Computed values

We ran GGA-PBE on the point defect As_Si in hR3-CaSi2 (1/32 substitution) (remark: doubtful) and found that its average DOS within approximately ±0.4 eV of the Fermi level is 0.251 states/eV per atom. When the neutral point defect V_Fe in FeSe [P4/nmm, No. 129] (-1.5% biaxial strain in the (001) plane, 32-atom supercell) is calculated with rev-vdW-DF2 (remark: doubtful: the cells may be in different spin or electronic states, so their differences needn't come from the stated change), the average DOS within approximately ±0.4 eV of the Fermi level is 0.826 states/eV per atom, the spin polarisation of the electronic states near the Fermi level is -3.94 %, the total magnetic moment per cell is 0.704 μ_B and the largest atomic spin magnetic moment is 0.468 μ_B. We ran r²SCAN on Al substituting for Ni in BaNiS2 [P4/nmm] (25% Al) and found that its average DOS within approximately ±0.4 eV of the Fermi level is 0.234 states/eV per atom, its spin polarisation of the electronic states near the Fermi level is -42.08 %, its total magnetic moment per cell is 3.729 μ_B and its largest atomic spin magnetic moment is 1.087 μ_B. We ran GGA-PBEsol on the neutral point defect C_i in Mg [Fm-3m, No. 225] (27-atom host supercell) and found that its average DOS within approximately ±0.4 eV of the Fermi level is 0.419 states/eV per atom. We ran GGA-PBE on the point defect P_C in HfNbC2 [P3m1, No. 156] (1/18 substitution) and found that its average DOS within approximately ±0.4 eV of the Fermi level is 0.358 states/eV per atom. We ran GGA-PBE on CaF2-type PtGa2 (remark: doubtful) and found that its average DOS within approximately ±0.4 eV of the Fermi level is 0.394 states/eV per atom. When the (10-10) WN surface [P6_3mc, No. 186] (10.1 Å thick film) is calculated with GGA-PBE, the average DOS within approximately ±0.4 eV of the Fermi level is 0.620 states/eV per atom. We ran GGA-PBE on the neutral point defect V_C in In2CO [P3m1, No. 156] (36-atom host supercell) (remark: doubtful: the average over energy may be far from the value at the Fermi level itself, and can even change the other way) and found that its average DOS within approximately ±0.4 eV of the Fermi level is 0.144 states/eV per atom.